bare TiN(100) surface, surface Ti atom (bonded to 5 N and H; 0.1 Å below the adsorbate-free surface's top heavy atom) beside intact adsorbed SiHMe3, surface coverage 0.86 nm⁻² by r2SCAN+rVV10 => shortest Ti–N bond length 2.04 angstrom, longest Ti–N bond length 2.13 angstrom, r(Ti-H) 2.07 angstrom